First-principles data

1. F diffusion along the Σ19 (116)[1-10] symmetric tilt grain boundary in bcc W: DFT-r2SCAN (remark: this method missed its lab check) migration barrier of the pair of substitutional F and a vacancy on W sites (along [1-10]) 2.10 eV, migration barrier of the pair of substitutional F and a vacancy on W sites (along [33-1]) 3.54 eV, migration barrier of the interstitial F (along [1-10]) 0.80 eV, migration barrier of the interstitial F (along [33-1]) 3.26 eV